Calculated properties

When a (112̄0) slab of UCu₂P₂ [P3̄m1, #164] (slab thickness = 7.7 Å) is calculated with r2SCAN, the total magnetic moment per atom is 0.25 μB per atom.

When TaNi₆Al [P4/mmm, #123] is calculated with SOGGA, the N(E) within ~0.4 eV of EF is 0.365 states/eV per atom.

We ran r2SCAN on a (112̄0) slab of YHfN₂ [R3̄m, #166] (slab thickness = 6.5 Å) and found that its electron work function is 3.13 eV.

When ordered Ba₂PdTe₀.₂₅S₀.₇₅ [C2/m, #12] is calculated with HSE06, the ΔHf is -1.35 eV/atom.

When a substitutional manganese impurity at the titanium site in TiNiCuZn [F4̄3m, #216] (1 out of 8) is calculated with r2SCAN, the N(E) within ~0.4 eV of EF is 0.631 states/eV per atom, the electron spin polarization in an energy window around EF is -4.65 %, the net spin magnetization integrated over the cell is 4.108 Bohr magnetons and the largest on-site spin moment is 3.872 Bohr magnetons.

We ran PBEsol on a (100) slab of HfTi₄MoN₆ [C2/m, #12] (slab thickness = 9.1 Å) and found that its surface energy is 2.68 J/m^2.

We ran PBEsol on a (010) slab of TiWB₂ [Pmc2₁, #26] (slab thickness = 13.4 Å) and found that its surface energy is 4.35 J/m^2.

We ran SevenNet-l3i5 (machine-learned potential) on CdSn₂O₂Br₂ [C2/m, #12] (remark: doubtful: it includes the strain energy of another functional's geometry) and found that its ΔHf is -1.11 eV/atom.

When YPtSn [P31m, #157] is calculated with HSE12, the N(E) within ~0.4 eV of EF is 0.243 states/eV per atom.

We ran HSE06 on a (112̄0) slab of Hf₄ZnInC₂ [P6̄m2, #187] (slab thickness = 6.5 Å) and found that its N(E) within ~0.2 eV of EF is 0.511 states/eV per atom.

We ran r2SCAN on the (100) surface of BeZnS2 [Pna21] (9.3 Å film) and found that its calculated electronic band gap is 3.76 eV.

We ran r2SCAN on a (100) slab of WPt₃ [Pmmn, #59] (slab thickness = 9.1 Å) and found that its electron work function is 5.37 eV.

We ran PBEsol+DMFT on MgMoF₅ [C2/c, #15] (remark: not the ground state) and found that its highest long-lived on-site d-electron moment in the paramagnetic (PM) phase is 2.872 Bohr magnetons and its instantaneous d-shell moment (maximum over sites) is 2.966 Bohr magnetons.

We ran HSE06 on a (010) slab of IrAsTe [Pca2₁, #29] (slab thickness = 12.3 Å) and found that its calculated minimum direct energy gap is 1.222 eV.

We ran BEEF-vdW on ordered HfZr₁.₅Ti₀.₅In [Fmmm, #69] and found that its ΔHf is -0.14 eV/atom.

When Ba₂SrAlO [P4/mmm, #123] is calculated with LDA, the N(E) within ~0.4 eV of EF is 0.650 states/eV per atom.

When Ge₃S₂I₂ [C2/m, #12] is calculated with HSE06, the electron band mass is 0.21 mₑ.

We ran vdW-DF-C09 on a (010) slab of NiAuZn₃ [P2₁/m, #11] (slab thickness = 7.3 Å) and found that its electron work function is 3.88 eV.

We ran HSE06 on a substitutional magnesium impurity at the lithium site in Na₂Li₂RuO₄ [C2/m, #12] (1 out of 6) (remark: not the ground state) and found that its calculated ε(lowest unoccupied) − ε(highest occupied) is 0.511 eV, its net spin magnetization integrated over the cell is 5 Bohr magnetons and its largest on-site spin moment is 1.257 Bohr magnetons.

We ran optB86b-vdW on a neutral Hf vacancy (11-fold site) in Hf6CuAs2 [P31m] (27-atom cell) and found that its N(E) within ~0.4 eV of EF is 0.810 states/eV per atom.

We ran PBEsol on a (112̄0)-cut slab of RbBS₂ (~8 Å thick) and found that its cell parameter a is 8.892 Å, its length of lattice vector b is 9.610 Å, its average distance from each atom to its closest neighbor is 2.147 Å and its thickness between the outermost atoms is 6.561 Å.

We ran r2SCAN on a (100) slab of MgScHf [P4/nmm, #129] (slab thickness = 9.5 Å) and found that its electron work function is 3.36 eV.

When a (112̄0) slab of NiPtBi₂ [P3̄m1, #164] (slab thickness = 10.7 Å) is calculated with vdW-DF-C09, the electron work function is 4.25 eV.

We ran HSE06 on hexagonal GeSb4Te7 [P-3m1] and found that its calculated largest gap near EF is 0.533 eV and its calculated ε(lowest unoccupied) − ε(highest occupied) is 0.533 eV. Experimentally, GeSb4Te7 (amorphous) has an optical gap of 0.5 eV (film, optical transmission).

When Cs₂RbIn₉ [I4̄m2, #119] is calculated with LDA (remark: doubtful: it includes the strain energy of another functional's geometry), the mixing energy relative to CsIn₃ and RbIn₃ in the I4̄m2 structure is -2.285 meV atom⁻¹.

We ran r2SCAN+rVV10+SOC on a neutral yttrium antisite on the indium site in Y₃Pd₂In₃ [P31m, #157] (calculated in a cell of 24 atoms) and found that its N(E) within ~0.4 eV of EF is 0.542 states/eV per atom.

When a substitutional chlorine impurity at the selenium site (next to 3 Ta) in a sheet of TaMoSe₄ (1 out of 24) is calculated with HSE06, the calculated largest gap near EF is 1.106 eV and the calculated ε(lowest unoccupied) − ε(highest occupied) is 0.000 eV.

When Ba2Mn2Al5In [I4/mmm] is calculated with HSE06, the S-wave velocity of the polycrystalline material is 3.271 km/s and the Debye temperature ΘD from the average sound velocity is 385.3 K.

We ran revPBE0 on HgCrF₆ [R3̄, #148] and found that its calculated ε(lowest unoccupied) − ε(highest occupied) is 3.692 eV and its largest on-site spin moment is 1.935 Bohr magnetons.

When a neutral aluminum-site vacancy in MgAg₆Al [P4/mmm, #123] (calculated in a cell of 32 atoms) is calculated with MS1, the N(E) within ~0.4 eV of EF is 0.288 states/eV per atom.

We ran r2SCAN on La₂Y₃ScTe₆ [C2/m, #12] and found that its N(E) within ~0.4 eV of EF is 0.698 states/eV per atom, its GH is 24.48 GPa, its aggregate Young's modulus Y (VRH) is 64.95 GPa and its polycrystalline Poisson's ratio ν (Hill average) is 0.327.

When K substituting for Sr (site 2 of 2) in Sr2CuSi [R3m] (1 in 26) is calculated with r2SCAN, the N(E) within ~0.4 eV of EF is 0.587 states/eV per atom.